Calculated properties

Q: What does transition-state theory on r2SCAN+rVV10 (no better than guessing on published processes) give for the initial uptake of WCl5 with no inhibitor on (100) face of Cu₂O with 5.6 bridging OH groups per square nanometer, as a model of natively oxidized copper, against amorphous SiO₂ with 4.1 OH groups per square nanometer (under 10 Pa of precursor) (remark: this method missed its lab check on sticking probabilities; first steps on ideal surfaces, not a film's selectivity; one patch of a glass that a learned potential made; the slab has a lower form; this approach missed its lab check on selectivity)?
A: The log10 of the uptake rate on oxidised Cu over that on SiO₂ at 250 °C is 0.1, the log10 of the uptake rate on oxidised Cu over that on SiO₂ at 400 °C is 0.7 and the log10 of the uptake rate on oxidised Cu over that on SiO₂ at 550 °C is 1.2.